First-principles data

[PET-OMat-S (machine-learned potential)] tetragonal ordered AlSb₀.₅As₀.₅ in P-4m2, tetragonal: Γ-point frequency of the computational cell's topmost phonon branch = 357.0 cm-1, mixing energy relative to AlAs and AlSb in the F-43m structure = 29.85 meV atom⁻¹
[PBE] tetragonal Ge₂N₄Si in I-42d, tetragonal: Γ-point frequency of the computational cell's topmost phonon branch = 874.1 cm-1, mixing energy relative to Si₃N₄ and Ge₃N₄ in the I-43d structure = -3.603 meV atom⁻¹
[PET-OMAD-S (machine-learned potential)] PtS₂, ultrathin sheet: Γ-point frequency of the computational cell's topmost phonon branch = 341.6 cm-1
[GFN1-xTB (tight binding)] Pt2SeS3, sheet: Γ-point frequency of the computational cell's topmost phonon branch = 313.4 cm-1
[r2SCAN+D4] cubic ordered Mg₀.₅Zn₀.₅In₂O₄ in F-43m, cubic: Γ-point frequency of the computational cell's topmost phonon branch = 602.1 cm-1, mixing energy relative to MgIn₂O₄ and ZnIn₂O₄ in the Fd-3m structure = -0.878 meV atom⁻¹
[r²SCAN] orthorhombic ordered In₀.₅Ga₀.₅P₀.₇₅As₀.₂₅ in Pmm2, orthorhombic: Γ-point frequency of the computational cell's topmost phonon branch = 348.5 cm-1
[MACE-MPA-0+D3(BJ) (machine-learned potential)] tetragonal ordered Hf₀.₅Zr₀.₅O₂ in I4₁/a, tetragonal: Γ-point frequency of the computational cell's topmost phonon branch = 694.2 cm-1, mixing energy relative to ZrO₂ and HfO₂ in the P42/nmc structure = 0.817 meV atom⁻¹
[PET-MAD-S 1.6+D3(BJ) (machine-learned potential)] tetragonal Al₃As₂P in I-4m2, tetragonal: Γ-point frequency of the computational cell's topmost phonon branch = 435.4 cm-1
[PBE] tetragonal AgCl₂Cu in P-4m2, tetragonal: Γ-point frequency of the computational cell's topmost phonon branch = 217.5 cm-1
[PET-OMat-S (machine-learned potential)] monoclinic Bi₂Ge₂Te₅ in Cm, monoclinic: Γ-point frequency of the computational cell's topmost phonon branch = 166.7 cm-1
[r²SCAN] orthorhombic ordered YSc₁.₅Al₀.₅InN₄ in Pmm2, orthorhombic: Γ-point frequency of the computational cell's topmost phonon branch = 675.6 cm-1
[MACE-MPA-0 (machine-learned potential)] monoclinic ordered CsMgCl₁.₅I₁.₅ in Pm, monoclinic: Γ-point frequency of the computational cell's topmost phonon branch = 325.4 cm-1
[PBE] tetragonal NiPdSn₂Zr₂ in P-4m2, tetragonal: Γ-point frequency of the computational cell's topmost phonon branch = 218.6 cm-1, mixing energy relative to ZrNiSn and ZrPdSn in the F-43m structure = 9.047 meV atom⁻¹
[PET-OMat-S (machine-learned potential)] cubic C₃Ge₄Si in P-43m, cubic: Γ-point frequency of the computational cell's topmost phonon branch = 613.0 cm-1, mixing energy relative to Si₅C₃ and Ge₅C₃ in the P-43m structure = 50.59 meV atom⁻¹
[PBE] Mo₂Se₃Te₃W, ultrathin sheet: Γ-point frequency of the computational cell's topmost phonon branch = 306.8 cm-1
[PET-OMat-S (machine-learned potential)] Li6Cl4IBr in Cmmm: Γ-point frequency of the computational cell's topmost phonon branch = 347.6 cm-1
[SevenNet-l3i5 (machine-learned potential)] monoclinic HfO₃SSn in Cm, monoclinic: Γ-point frequency of the computational cell's topmost phonon branch = 677.5 cm-1
[PBEsol] tetragonal ClFRb₂ in P4/mmm, tetragonal: Γ-point frequency of the computational cell's topmost phonon branch = 173.7 cm-1
[SevenNet-l3i5 (machine-learned potential)] rhombohedral AlLaO₃: Γ-point frequency of the computational cell's topmost phonon branch = 717.7 cm-1
[PBE+D3(BJ)] monoclinic ordered Hf₀.₅Zr₀.₅S₃ in Pm, monoclinic: Γ-point frequency of the computational cell's topmost phonon branch = 512.2 cm-1, mixing energy relative to HfS₃ and ZrS₃ in the P21/m structure = 0.384 meV atom⁻¹
[MACE-MPA-0 (machine-learned potential)] InAl4BN6 in Cm: Γ-point frequency of the computational cell's topmost phonon branch = 883.3 cm-1
[Tersoff (force field)] cubic ordered Si₀.₁₂₅Ge₀.₈₇₅ in P-43m, cubic: Γ-point frequency of the computational cell's topmost phonon branch = 411.4 cm-1, mixing energy relative to Ge and Si in the Fd-3m structure = 3.595 meV atom⁻¹
[r²SCAN] tetragonal ordered K₁.₅Na₀.₅Ga₃ in I4mm, tetragonal: Γ-point frequency of the computational cell's topmost phonon branch = 284.5 cm-1
[r²SCAN] cubic ordered Sc₀.₇₅In₀.₂₅N in Pm-3m, cubic: Γ-point frequency of the computational cell's topmost phonon branch = 544.2 cm-1, mixing energy relative to ScN and InN in the Fm-3m structure = 45.68 meV atom⁻¹